DD-r²SCAN predicts that Se replacing O (Se_O) in monoclinic HfO2 (3-coordinate O site, mean O–Hf bond length 2.08 Å, spin-only moments 0 μB (charge 0) and 1 μB (charge -1)) (remark: from an extrapolated curve; such barriers missed their lab check, and real ones can be far lower) has a classical capture barrier from the configuration-coordinate curves (electron capture at charge 0) of 0.01 eV and a Marcus capture barrier (electron capture at charge 0) of 0.03 eV.